Simulation summary

1. single N-for-O substitution in amorphous-phase InGaZnO$_4$, at an O site originally bonded to Ga at 1.93 Å, Zn at 1.95 Å, Ga at 1.97 Å: r2SCAN (remark: a learned potential made the glass; not checked against measurements, and a related check on crystals missed; a single hole may be bound too weakly; one site in one model; includes a lasting rearrangement of the glass) effective U parameter (correlation energy) 0.91 eV
2. Ru(0001) (clean surface), reaction [C2H3O2]* + HfCpCl3 → Cl* + [C2H3O2]Hf(C5H5)Cl2* (HfCpCl3 = trichloro(cyclopentadienyl)hafnium) at a full inhibitor layer of acetic acid (bound by AcOH → C2H3O2* + ½ H2; 7.6 per nm²), A = 1.57 nm², P = 10 Pa: transition-state theory on optB88-vdW//r2SCAN+rVV10 (remark: not checked against measurements; a higher saddle may lie on the way; a product has no bond to the surface, and might desorb; with estimated vibrations) base-10 logarithm of the reverse rate coefficient in s⁻¹ at 250 °C -14.9
3. bare Co(0001), reaction AcOH → C2H3O2* + H* (by C-H scission; AcOH = acetic acid), 0.84 nm² cell: optB88-vdW//r2SCAN+rVV10 (remark: r2SCAN+rVV10 missed its lab check on barriers) E$_a$ from the adsorbed state 0.97 eV, E$_{TS}$ relative to the separated reactants 0.20 eV
4. Cl on S's site in free-standing monolayer PdS2 (pentagonal): r2SCAN+rVV10 (remark: the carrier is lower when delocalised; such values missed their lab check) charge-state transition level (+1/0) referenced to the VBM -0.60 eV, charge-state transition level (+1/0) under the CBM 2.04 eV, vacuum-referenced (+1/0) charge transition level -6.35 eV
5. β-Si3N4(0001) with 6.0 NH2 and 6.0 NH per nm², C atom (in C3H12HfN3; bonded to 2 H, N and C) of the adsorbed product of the step N-Hf(NH2)(NEtMe)2* + NH3 → N-Hf(NH2)2(NEtMe)* + HNEtMe (earlier: Hf(NEtMe)4 binds at N-H and loses NEtMe as HNEtMe, then NH3 replaces the grafted group's NEtMe with NH2, releasing HNEtMe), coverage 0.67 per nm²: HSE06 ΔSCF on r2SCAN+rVV10 geometries (remark: not checked against measurements; the product may have lower forms) C 1s XPS peak shift in binding energy, referenced to C with bonds to 2 H, N and C in Hf(NEtMe)4 vapour -1.39 eV
6. slab model of the tetragonal Hf$_{0.5}$Zr$_{0.5}$O$_2$ (110) surface (P42/nmc, free-standing, 6 cation layers), indices defined for lattice constants 3.6, 3.6, 5.2 Å, hafnium and zirconium occupying alternate planes, double-sided adsorption with 2 NH$_3$ per side in a 26 Å² cell: r2SCAN+rVV10 (remark: not checked against measurements; it may have no barrier to the lower form; only metastable) effective coordination number in cation layer 1 from the surface, averaged over both faces 6.7, effective coordination number in cation layer 2 from the surface, averaged over both faces 6.6, effective coordination number in cation layer 3 from the surface, averaged over both faces 6.8
7. Si dangling bond with one Ge, one O and one Si neighbour near the interface of HfO$_2$/SiO$_2$ on (001)-oriented Si$_{0.75}$Ge$_{0.25}$ strained to Si, 0.6 Å into the Si0.75Ge0.25 from interface 1, the upper (001) face of Si0.75Ge0.25 against SiO2, total charge 0, reaction: Si-H + H2O → Si-OH + H2: RPBE (remark: one path at one site in one model; the products have a lower arrangement; not checked against measurements) E$_{FS}$ relative to isolated neutral passivated site + H$_2$O(g) 0.89 eV
8. amorphous SiO2 with 4.1 OH per nm², reaction [C8H11O2Si]* + Mo(CO)6 → [C8H11O2Si]Mo(CO)5* + CO at a full inhibitor layer of trimethoxy(phenyl)silane (bound by SiPh(OMe)3 + H* → SiC8H11O2* + CH4O; 2.1 per nm²), less one molecule per cell,, 1.45 nm² cell, gas at 10 Pa: transition-state theory on optB88-vdW//r2SCAN+rVV10 (remark: not checked against measurements; one patch of a glass that a learned potential made; the reference layer relaxed to a lower form; the slab has a lower form; with estimated vibrations) log10 of the net rate per site in s⁻¹ at 150 °C, ignoring competing reactions -9.6, log10 of the net rate per site in s⁻¹ at 250 °C, ignoring competing reactions -7.8, log10 of the net rate per site in s⁻¹ at 350 °C, ignoring competing reactions -6.6
9. Ir(acac)3 adsorbed on hydroxylated α-Al2O3(0001), with 15.3 bridging OH per nm², coverage 0.73 per nm², intact: r2SCAN+rVV10 shortest non-bonded adsorbate H to surface O distance 2.21 Å
10. bare RuAl(110) surface, surface Al atom (bonded to 6 Ru and 3 Al, and to Ru of the adsorbate; 0.1 Å above the adsorbate-free surface's top heavy atom) beside intact adsorbed Ru(EtCp)2, θ = 1.00 nm⁻²: r2SCAN ΔSCF on r2SCAN+rVV10 geometries (remark: its lab check passed, but had no case like this; partly dissociated, with a bond stretched by over 18%; its calibration, in a metal, may not carry over; at best metastable, as a reacted form is lower) Al 2p3/2 XPS peak position on a Fermi-referenced binding-energy scale calibrated with one measured line 71.88 eV
11. baddeleyite-type hafnium oxide, Hf-site Ag (Ag$_{\mathrm{Hf}}$), spin-polarized, total moment 1 μB at charge state -2 and 0 μB at charge state -3: HISS (remark: the host also self-traps holes; such values missed their lab check) PL FWHM (0 K, hole capture, initial charge -3) 0.45 eV
12. Rh(C$_2$H$_5$)(PF$_3$)$_2$ + H → Rh(PF$_3$)$_2$ + C$_2$H$_6$ reaction with all species adsorbed on Rh(111): rev-vdW-DF2 d$_{TS}$(Rh-C), breaking bond 2.27 Å, C-H bond length in the transition state (forming bond) 1.54 Å, imaginary frequency of the transition state (magnitude, rigid slab) 921 1/cm, Q$_{ads}$^TS (Bader, net) -0.02 e, change in forward activation energy on including zero-point energy -0.02 eV
13. Cu(111) (clean surface), reaction Hf(NEtMe)4 → Hf(NEtMe)3* + NEtMe* (Hf(NEtMe)4 = tetrakis(ethylmethylamido)hafnium) at a full inhibitor layer of pyridine (bound by pyridine → C5H4N* + ½ H2; 4.7 per nm²), less one molecule per cell,, A = 1.48 nm², P = 10 Pa: transition-state theory on optB88-vdW//r2SCAN+rVV10 (remark: not checked against measurements; from a constrained structure, not a true saddle; the final products' energy is unknown; with estimated vibrations) log10 of the net rate per site in s⁻¹ at 150 °C, ignoring competing reactions -27.5, log10 of the net rate per site in s⁻¹ at 250 °C, ignoring competing reactions -23.4, log10 of the net rate per site in s⁻¹ at 350 °C, ignoring competing reactions -20.5
14. cubic gallium phosphide, Si interstitial (Si$_{\mathrm{i}}$): r2SCAN with HSE06 band edges (remark: a lower state may be missing; the guest may have taken a host atom's site) charge-state transition level (+2/0) referenced to the VBM 1.13 eV, charge-state transition level (+2/0) under the CBM 1.13 eV, charge-state transition level (0/−1) referenced to the VBM 1.55 eV, charge-state transition level (0/−1) under the CBM 0.71 eV, charge-state transition level (−1/−2) referenced to the VBM 1.81 eV, charge-state transition level (−1/−2) under the CBM 0.45 eV
15. amorphous InGaZnO_x (In/Ga/Zn molar ratio 1/1/4), O atom (neighbours Ga at 1.85 Å (which has 3 O), Zn at 1.92 Å (4 O), In at 2.14 Å (6 O); 3.21 Å from the defect) at an O vacancy (charge +1; the missing O was bonded to 1 Ga and 2 Zn; nearest metals Zn at 1.8 Å, Ga at 1.9 Å, Zn at 2.3 Å, Zn at 3.5 Å and Zn at 3.6 Å): r2SCAN (remark: not checked against measurements; a learned potential made the glass; this form is never the stable one in HSE06) ¹⁷O a$_{iso}$ -23.6 MHz, ¹⁷O hyperfine principal value (smallest in magnitude) -13.0 MHz, ¹⁷O hyperfine tensor eigenvalue of second-largest magnitude -13.1 MHz, ¹⁷O hyperfine tensor eigenvalue of greatest magnitude -44.8 MHz
16. zinc-blende SiGe, vacancy–C complex (V$_{\mathrm{Si}}$–C$_{\mathrm{Si}}$), an ordered alloy, charge +1, spin 1/2, about Cs symmetry, nucleus: Ge with 1 C at 2.07 Å and 2 Si at 2.47 Å, with the most spin: HSE06 (remark: sensitive to the k-mesh; the isotropic part lacks core polarization) isotropic component of the germanium-73 hyperfine tensor -146 MHz, uniaxial part (A∥ − A$_{iso}$)/2 of the Ge-73 hyperfine tensor -18.9 MHz
17. CHC + O → C2 + OH reaction with all species adsorbed on Mo(110): rev-vdW-DF2 d$_{TS}$(C-H), breaking bond 1.49 Å, H-O bond length in the transition state (forming bond) 1.27 Å, imaginary frequency of the transition state (magnitude, rigid slab) 1612 1/cm, Q$_{ads}$^TS (Bader, net) -2.17 e, change in forward activation energy on including zero-point energy -0.14 eV
18. wurtzite AlN (P63mc), Be on Al's site next to a vacancy of Al, net spin 1 μB at charge -1 and 0 μB at charge -2: DD-r2SCAN (remark: the spin is unsure; may be a broken-symmetry spin state; the pair isn't bound at some charges; such barriers missed their lab check, and real ones can be far lower) hole capture barrier from Marcus theory (initial charge state -2) 1.35 eV
19. zirconium nitride (Fm-3m): RPBE on rescaled r2SCAN geometries bulk DOS at the Fermi level 0.344 states/(eV atom)
20. bcc Mo(110) with a thin MoO$_3$ capping layer made by melt-quenching, layer loading 43 atoms per square nanometre, mean of 2 model structures, 112 Å² cell in plane: r2SCAN (remark: not checked against measurements; a learned potential made the layer; a lower electronic state was found but not used) share of surface-reflected electrons that conserve k∥ 0.44, probability of electron reflection into another band 0.37
21. (001)-oriented anatase TiO$_2$/ZrO$_2$ superlattice, 3 and 1 cation planes in turn, stress-free, space group P21, the ideal anatase cell's axes a ≤ b, single domain at 0 K and fixed strain: LDA (remark: the same calculation in r2SCAN+rVV10 missed its lab check; the cell is polar, so this may be a frozen ferroelectric's response) minimum principal static relative permittivity 20.8, middle eigenvalue of the static dielectric tensor 110, highest principal value of the static permittivity tensor 120
22. Hf(NEtMe)4 adsorbed on Si(100)-(2×1), with one Cl on each dimer atom, molecularly adsorbed at 0.42 per nm²: r2SCAN+rVV10 (remark: the gap nearly closes, so it's sensitive to the cell and method) adsorbate net charge from Bader analysis 0.03 e, vacuum level shift upon adsorption -0.05 eV
23. the gas-phase ion-pair formation e⁻ + BrF → Br⁺ + F⁻ + e⁻: r2SCAN-D4//ωB97X-D3(BJ) (remark: not checked against measurements) thermodynamic threshold energy at 0 K 11.06 eV
24. 4H-silicon carbide, vacancy–Ti complex (V$_{\mathrm{C}}$–Ti$_{\mathrm{Si}}$), 4H polytype, charge +1, spin 1/2, on the hexagonal site of C and the quasi-cubic site of Si, about Cs symmetry, nucleus: Si with 3 C at 1.86 to 1.87 Å, 2.82 Å from the atom with the most spin: r2SCAN on HSE06 geometries (remark: the isotropic part lacks core polarization) ²⁹Si isotropic hf coupling (A$_{xx}$ + A$_{yy}$ + A$_{zz}$)/3 -111 MHz, b(²⁹Si) (A∥ = a + 2b) -23.2 MHz